DFT results

Calculations on orthorhombic FeGe2 [#69] (biaxially strained by +1% in the (110) plane) with PBEsol yield an a of 4.932 angstrom, a unit cell dimension b of 8.187 angstrom, a unit-cell parameter c of 8.330 angstrom, a density of 7.944 g/cc, a mean nearest-neighbour distance of 2.506 angstrom and a minimum distance from Fe to its nearest neighbors of 2.466 angstrom. Experimentally, unstrained FeGe2 (tetragonal, I4/mcm) has a density of 7.7 g/cm³.